{"compound": "bilayer of PtSSe (S-Pt-Se from the bottom) on PtSSe (Se-Pt-S from the bottom) in AcB BaC stacking", "system": "stacking written from the bottom layer up, anion sites capitalized", "method": "HSE06-D3(BJ) on r²SCAN+rVV10 geometries", "remark": "not checked against measurements; sensitive to the layer spacing, which this method didn't relax", "ΔE relative to AcB CbA stacking [meV per unit cell]": 141.43}